Within SevenNet-0 (machine-learned potential), orthorhombic RuNi₄ (Immm) is found to have an isotropic shear modulus μ (Hill approximation) of 72.30 GPa, a modulus of elasticity (Hill average) of 197.2 GPa, a VRH Poisson's ratio of 0.364, a polycrystalline longitudinal elastic wave velocity vl of 5.894 km/s, a transverse acoustic velocity vT in polycrystalline form of 2.725 km/s and a Debye temperature from elastic constants of 405.4 K.
tetragonal Ta₅W₄Pd (P4/mmm) was studied in HSE06, where its calculated bandgap energy equals 0.00 eV.
Within HISS, the (001) surface of PtPd8Sn2 (Immm) (11.8 Å film) is found to have a calculated bandgap energy of 0.00 eV.
A neutral molybdenum-site vacancy in monoclinic WMo₂S₆ (Cm) (36 atoms per supercell, pure elements as reference) was studied in N12 (remark: doubtful: it includes the strain energy of another functional's geometry), where its formation enthalpy equals 7.44 eV.
An antimony dopant on a tellurium site (site 6 of 8) in monoclinic ordered Cd₀.₃₇₅Zn₀.₆₂₅Te (Cm) (substituted fraction x = 1/24) was studied in SOGGA (remark: doubtful: the moment doesn't fit the electron count, so bands are partly filled on this k-mesh), where its total magnetic moment per cell equals 0.557 Bohr magnetons and its largest single-site spin moment (m_max) equals 0.084 Bohr magnetons.
Within HSE12s, tetragonal NbRh (P4/mmm) is found to have a DOS within ~0.4 eV of EF of 0.699 states/eV per atom.
Within HSE06, tetragonal ordered Ta₀.₂Nb₀.₈Mn(101) surface (P4/mmm) (8.9 Å slab) (remark: doubtful: it includes the strain energy of another functional's geometry) is found to have a surface energy σ of 3.64 J/m².
monoclinic In₂HfSiO₇ (Cm) was studied in PBEsol (remark: doubtful: the cell and its end members may not have kept one structure), where its enthalpy of mixing ΔH_mix from the C2/m end members In₂Hf₂O₇ and In₂Si₂O₇ equals 1.922 meV atom⁻¹.
Pt substituting for Cu (next to 4 Al, 1 Cu and 3 Ni) in Ni3Cu3Al2 (R3m) (1 in 12) was studied in r²SCAN, where its a-axis length equals 4.035 Å, its unit-cell edge length c equals 19.81 Å, its avg. dopant–NN distance (8 neighbors) equals 2.526 Å and its volume change per atom equals 1.260 %.
Within TASK, monoclinic ordered BaAu₂Si₀.₅Ge₀.₅S₂Se₂ (P2) is found to have a hole eff. mass (directional harmonic avg.) of 0.591 mₑ and a median of the optical transition energies of 6.475 eV.
Within r2SCAN+D3(BJ)+SOC, a zinc dopant on an indium site in tetragonal Sr₂MgIn₂ (P4/mbm) (substituted fraction x = 1/12) (remark: doubtful: it includes the strain energy of another functional's geometry) is found to have a substitution energy of 0.77 eV.
Within r²SCAN, tetragonal Ta₄Mo(001) surface (I4/mmm) (8.2 Å slab) is found to have a mean NN distance of 2.762 Å, a height difference between the highest and lowest nuclei in the film of 6.219 Å and a separation of the closest pair of atoms of 2.752 Å.
An arsenic dopant on a silicon site in hexagonal pentaniobium trisilicide (P6₃/mcm) (substituted fraction x = 1/12) was studied in PBEsol, where its substitution energy equals 0.05 eV.
cubic ScAu₂Zn(110) surface (Fm3̄m) (6.9 Å slab) was studied in r2SCAN+D3(BJ)-ATM, where its surface energy σ equals 1.30 J/m².
Within PBEsol, tetragonal TaPt₄ (I4/m) is found to have a minimum optical phonon frequency ω_min at the Γ point (imaginary modes negative) of 101.2 1/cm.
rhombohedral Co₂AuSi₄ (R3̄m) was studied in vdW-DF-C09, where its DOS within ~0.4 eV of EF equals 0.395 states/eV per atom.
Within HSE06+D3(BJ), a bromine dopant on a tellurium site (3-fold site) in hexagonal Sb₂Te (substituted fraction x = 1/12) is found to have a DOS within ~0.4 eV of EF of 0.248 states/eV per atom.
The (110) surface of CdTe (Pnma) (7.9 Å film) was studied in HSE06, where its calculated bandgap energy equals 2.16 eV. Experimentally, bulk CdTe (phase not stated) has a band gap of 1.44 eV (300 K, direct; zincblende and wurtzite not distinguished).
Within MACE-MPA-0 (machine-learned potential), Pb substituting for Al in zinc-blende AlAs (F-43m) (1 in 27) is found to have a substitution energy of 1.81 eV.
Within HSE06, Cu8Zn4Sn4TeS11Se4 (P1) is found to have a calculated width of the largest electronic gap close to EF of 1.190 eV and a calculated gap between the highest occupied and lowest unoccupied levels of 1.190 eV.
Neutral hydrogen at an interstitial site in tetragonal Pt₅AlSn (P4/mmm) (supercell size: 28 atoms) was studied in r²SCAN, where its DOS within ~0.4 eV of EF equals 0.369 states/eV per atom.
Within PBEsol, a tantalum dopant on a strontium site in orthorhombic strontium orthostannate (Cmce) (substituted fraction x = 1/8) is found to have an avg. dopant–NN distance (8 neighbors) of 2.325 Å and a volume change per atom of 6.212 %.
Within HLE17, Zr2S3Se (C2/m) is found to have a calculated bandgap energy of 1.08 eV.
Within PBEsol, triclinic CdGe₂O₅(100) surface (P1̄) (9.7 Å slab) is found to have a CBM depth below vacuum of 5.40 eV.